Calculated properties

PBEsol predicts that a single Mo adatom on one layer of pseudomorphic Ru on Pt(111) (remark: the added element's arrangement is assumed) has a shortest distance to an Ru atom at the transition state of the lowest-barrier hop of 2.23 Å, a saddle-point height over the outermost atom of the clean surface, lowest-energy hopping path of 1.55 Å, a q_Bader at the saddle point of the easiest hop of 0.51 e and an abs(m_s) of the adatom from Hirshfeld partitioning, saddle point of the lowest-barrier hop of 0.00 Bohr magnetons.